First-principles data

Ca3NiAl3Sn2 (P-62m) was studied in r2SCAN, where its interband imaginary permittivity ε″ at 3 eV equals 13 and its interband imaginary permittivity ε″ at 5 eV equals 5.8.
Within r²SCAN+rVV10, K2InTe2 (Cmc21) is found to have an interband imaginary permittivity ε″ at 0.5 eV of 0.13, an interband imaginary permittivity ε″ at 0.75 eV of 0.00, an interband imaginary permittivity ε″ at 1 eV of 0.00, an interband imaginary permittivity ε″ at 1.25 eV of 0.00, an interband imaginary permittivity ε″ at 1.5 eV of 0.22 and an interband imaginary permittivity ε″ at 2 eV of 1.8.
Y4SnBiSe2 (P2/m) was studied in r²SCAN+rVV10, where its interband imaginary permittivity ε″ at 3 eV equals 9.4 and its interband imaginary permittivity ε″ at 5 eV equals 8.6.
Y4ScS7 (Cm) was studied in r2SCAN, where its interband imaginary permittivity ε″ at 0.5 eV equals 2.4, its interband imaginary permittivity ε″ at 0.75 eV equals 3.6, its interband imaginary permittivity ε″ at 1 eV equals 4.7, its interband imaginary permittivity ε″ at 1.25 eV equals 3.7, its interband imaginary permittivity ε″ at 1.5 eV equals 2.2 and its interband imaginary permittivity ε″ at 2 eV equals 0.75.
Within r2SCAN, Sc2Ru3Ga (R-3m) is found to have an interband imaginary permittivity ε″ at 0.5 eV of 93, an interband imaginary permittivity ε″ at 0.75 eV of 72, an interband imaginary permittivity ε″ at 1 eV of 45, an interband imaginary permittivity ε″ at 1.25 eV of 39, an interband imaginary permittivity ε″ at 1.5 eV of 35 and an interband imaginary permittivity ε″ at 2 eV of 25.
Within r2SCAN, LaYSeS (R3m) is found to have an interband imaginary permittivity ε″ at 3 eV of 2.4 and an interband imaginary permittivity ε″ at 5 eV of 5.3.
Within r²SCAN+rVV10, BaNiO3-type barium titanium selenide is found to have an interband imaginary permittivity ε″ at 3 eV of 7.1 and an interband imaginary permittivity ε″ at 5 eV of 6.7.
Within r2SCAN, CuAu6Zn (P4/mmm) is found to have an interband imaginary permittivity ε″ at 0.5 eV of 125, an interband imaginary permittivity ε″ at 0.75 eV of 31, an interband imaginary permittivity ε″ at 1 eV of 13, an interband imaginary permittivity ε″ at 1.25 eV of 8.1, an interband imaginary permittivity ε″ at 1.5 eV of 5.8 and an interband imaginary permittivity ε″ at 2 eV of 3.3.
Within r2SCAN, Sc4ZnS2 (Cmcm) is found to have an interband imaginary permittivity ε″ at 0.5 eV of 37, an interband imaginary permittivity ε″ at 0.75 eV of 37, an interband imaginary permittivity ε″ at 1 eV of 24, an interband imaginary permittivity ε″ at 1.25 eV of 19, an interband imaginary permittivity ε″ at 1.5 eV of 18 and an interband imaginary permittivity ε″ at 2 eV of 13.
Hf4AgAuN2 (Amm2) was studied in r2SCAN, where its interband imaginary permittivity ε″ at 0.5 eV equals 40, its interband imaginary permittivity ε″ at 0.75 eV equals 34, its interband imaginary permittivity ε″ at 1 eV equals 29, its interband imaginary permittivity ε″ at 1.25 eV equals 26, its interband imaginary permittivity ε″ at 1.5 eV equals 27 and its interband imaginary permittivity ε″ at 2 eV equals 22.
MgNiCu (Imma) was studied in r2SCAN, where its interband imaginary permittivity ε″ at 3 eV equals 9.4 and its interband imaginary permittivity ε″ at 5 eV equals 5.4.
Within r2SCAN, Zr4ZnGeC2 (P-6m2) is found to have an interband imaginary permittivity ε″ at 0.5 eV of 64, an interband imaginary permittivity ε″ at 0.75 eV of 46, an interband imaginary permittivity ε″ at 1 eV of 40, an interband imaginary permittivity ε″ at 1.25 eV of 23, an interband imaginary permittivity ε″ at 1.5 eV of 14 and an interband imaginary permittivity ε″ at 2 eV of 17.
Y3NiSn3Ge2 (P-62m) was studied in r2SCAN, where its interband imaginary permittivity ε″ at 3 eV equals 18 and its interband imaginary permittivity ε″ at 5 eV equals 7.7.
Within r2SCAN, CrAs (P63/mmc) is found to have an interband imaginary permittivity ε″ at 3 eV of 18 and an interband imaginary permittivity ε″ at 5 eV of 11.
Hf4InAlN2 (P-6m2) was studied in r2SCAN, where its interband imaginary permittivity ε″ at 0.5 eV equals 30, its interband imaginary permittivity ε″ at 0.75 eV equals 20, its interband imaginary permittivity ε″ at 1 eV equals 22, its interband imaginary permittivity ε″ at 1.25 eV equals 27, its interband imaginary permittivity ε″ at 1.5 eV equals 23 and its interband imaginary permittivity ε″ at 2 eV equals 18.
Within r2SCAN, VWMn2 (P4/mmm) is found to have an interband imaginary permittivity ε″ at 0.5 eV of 39, an interband imaginary permittivity ε″ at 0.75 eV of 31, an interband imaginary permittivity ε″ at 1 eV of 36, an interband imaginary permittivity ε″ at 1.25 eV of 31, an interband imaginary permittivity ε″ at 1.5 eV of 25 and an interband imaginary permittivity ε″ at 2 eV of 19.
La3Te2S (P-3m1) was studied in r²SCAN+rVV10, where its interband imaginary permittivity ε″ at 0.5 eV equals 55, its interband imaginary permittivity ε″ at 0.75 eV equals 20, its interband imaginary permittivity ε″ at 1 eV equals 7.5, its interband imaginary permittivity ε″ at 1.25 eV equals 4.6, its interband imaginary permittivity ε″ at 1.5 eV equals 3.7 and its interband imaginary permittivity ε″ at 2 eV equals 3.2.
CuAuO2 (I4122) was studied in r2SCAN, where its interband imaginary permittivity ε″ at 3 eV equals 5.0 and its interband imaginary permittivity ε″ at 5 eV equals 5.7.
Within r2SCAN, Sc5Se4S (I4/m) is found to have an interband imaginary permittivity ε″ at 3 eV of 1.4 and an interband imaginary permittivity ε″ at 5 eV of 7.7.
LaNiPdGa2 (P4/nmm) was studied in r2SCAN, where its interband imaginary permittivity ε″ at 3 eV equals 9.8 and its interband imaginary permittivity ε″ at 5 eV equals 7.0.
Within r²SCAN+rVV10, Sr4Pd3Bi8 (P-4m2) is found to have an interband imaginary permittivity ε″ at 0.5 eV of 78, an interband imaginary permittivity ε″ at 0.75 eV of 40, an interband imaginary permittivity ε″ at 1 eV of 20, an interband imaginary permittivity ε″ at 1.25 eV of 14, an interband imaginary permittivity ε″ at 1.5 eV of 10 and an interband imaginary permittivity ε″ at 2 eV of 6.3.
Ca2Au5Al2 (P4/mmm) was studied in r2SCAN, where its interband imaginary permittivity ε″ at 3 eV equals 6.8 and its interband imaginary permittivity ε″ at 5 eV equals 4.2.
Within r2SCAN, BaPt2Si2 (C2/m) is found to have an interband imaginary permittivity ε″ at 0.5 eV of 10, an interband imaginary permittivity ε″ at 0.75 eV of 10, an interband imaginary permittivity ε″ at 1 eV of 11, an interband imaginary permittivity ε″ at 1.25 eV of 11, an interband imaginary permittivity ε″ at 1.5 eV of 16 and an interband imaginary permittivity ε″ at 2 eV of 15.
Within r2SCAN, Ca4PtAg3 (P4/mmm) is found to have an interband imaginary permittivity ε″ at 0.5 eV of 14, an interband imaginary permittivity ε″ at 0.75 eV of 6.2, an interband imaginary permittivity ε″ at 1 eV of 7.1, an interband imaginary permittivity ε″ at 1.25 eV of 14, an interband imaginary permittivity ε″ at 1.5 eV of 18 and an interband imaginary permittivity ε″ at 2 eV of 8.7.